DFT results

Task: estimate the r2SCAN+rVV10 result for the Cd2CsLaS2Te2(10-11) surface [R-3m].
Answer: surface energy per unit area 0.43 J/m^2

Task: estimate the DFT-r2SCAN result for the λ-lanthanum borate(210) surface.
Answer: surface energy per unit area 0.84 J/m^2

Task: estimate the r2SCAN+rVV10 result for the AsBeInTe(11-26) surface [R3m] (remark: perhaps lowered by a distortion).
Answer: surface energy per unit area 0.71 J/m^2

Task: estimate the r2SCAN+U result for the (101) surface of Au4WO5 [I-4] (remark: may be polar).
Answer: surface energy per unit area 0.44 J/m^2

Task: estimate the DFT-r2SCAN result for the (010) surface of YNbB4 [Pbam].
Answer: surface energy per unit area 2.56 J/m^2

Task: estimate the DFT-r2SCAN result for the (211) surface of Zr4Pd2N [Fd-3m].
Answer: surface energy per unit area 2.03 J/m^2

Q: What does r2SCAN+rVV10 give for the bismuth oxide(001) surface [C2/c]?
A: The surface energy per unit area is 0.38 J/m^2.

Q: What does DFT-r2SCAN give for the (131) surface of LaSc3Te6 [C2/m]?
A: The surface energy per unit area is 0.36 J/m^2.

Q: What does r2SCAN+rVV10 give for the ordered Sn0.5Ge0.5S(20-1) surface [P2_1/m]?
A: The surface energy per unit area is 0.34 J/m^2.

Q: What does DFT-r2SCAN give for the (10-11) facet of SrRu2O6 (strontium ruthenium oxide) [P-31m]?
A: The surface energy per unit area is 0.87 J/m^2.

Q: What does DFT-r2SCAN give for the titanium digermanide(10-10) surface [P6_222]?
A: The surface energy per unit area is 1.44 J/m^2.

Q: What does DFT-r2SCAN give for the potassium dithioferrate(010) surface [C2/c]?
A: The surface energy per unit area is 0.13 J/m^2.

Q: What does r2SCAN+rVV10 give for the Ba3BiC4Cs4F3O12Se(10-10) surface [P-6m2]?
A: The surface energy per unit area is 0.43 J/m^2.

Q: What does DFT-r2SCAN give for the NOSc3(02-21) surface [R-3]?
A: The surface energy per unit area is 1.39 J/m^2.

Task: estimate the DFT-PBEsol result for the (221) facet of Sc2AlSi2 (scandium aluminum silicide) [P4/mbm].
Answer: surface energy per unit area 1.57 J/m^2

Q: What does r2SCAN+rVV10 give for the (001) facet of TlVCl6 (thallium vanadium chloride) [C2/c]?
A: The surface energy per unit area is 0.22 J/m^2.